DFT results

- bilayer of H-WSTe (S-W-Te from the bottom) on H-WSTe (Te-W-S from the bottom) in AbA AbA stacking, stacking written from the bottom layer up, anion sites capitalized: DFT-LDA (remark: not checked against measurements) energy relative to AbA BcB stacking 80.57 meV per unit cell, vertical distance between the nearest atomic planes of adjacent layers 3.612 Å
- bilayer of WSSe (Se-W-S from the bottom) on WSSe (S-W-Se from the bottom) with its upper layer shifted 1/6 of the cell's long diagonal from AbA AbA stacking, at +2% biaxial strain, sites lettered from the bottom, anions in capitals, AbA BcB is at 1/3: r2SCAN+rVV10 (remark: not checked against measurements) energy relative to AbA BcB stacking 41.81 meV per unit cell, vertical distance between the nearest atomic planes of adjacent layers 3.639 Å, out-of-plane potential difference (top minus bottom, in vacuum) -7.3 mV
- AbA AbA-stacked MoSSe bilayer with the lower layer ordered Se-Mo-S and the upper layer S-Mo-Se, from the bottom, biaxial strain ε = -4%, site order: bottom to top, uppercase = anion: HSE06-D3(BJ) on r2SCAN+rVV10 geometries (remark: not checked against measurements; sensitive to the layer spacing, which this method didn't relax) energy relative to AbA BcB stacking 116.12 meV per unit cell